First-principles data

According to LDA, Cr3Ge [Pm-3n] (+1% uniaxial strain along [111]) has a density of states within about 0.2 eV of the Fermi energy of 0.759 states/eV per atom.
According to SCAN, TlFe2S2 [I4/mmm, No. 139] has a density of states within about 0.2 eV of the Fermi energy of 0.324 states/eV per atom.
According to PBEsol, MgPd5Al4 [P4/mmm] (-3% biaxial strain in the (100) plane) has a density of states within about 0.2 eV of the Fermi energy of 0.345 states/eV per atom and an average in-plane stress (tensile positive) of -3.674 GPa.
According to LDA, Cu3AsTe4 [Pm] has a density of states within about 0.2 eV of the Fermi energy of 0.547 states/eV per atom.